First-principles data

- Cu2MgSiSe3S (space group Cm), F on Se's site, site 4b at 0.12 0.23 0.74, in the growth that favours it most: r2SCAN with HSE06 band edges defect formation energy at the valence band maximum (q = +1) 1.09 eV, defect formation energy at the valence band maximum (q = 0) 2.85 eV, defect formation energy at the valence band maximum (q = -1) 3.94 eV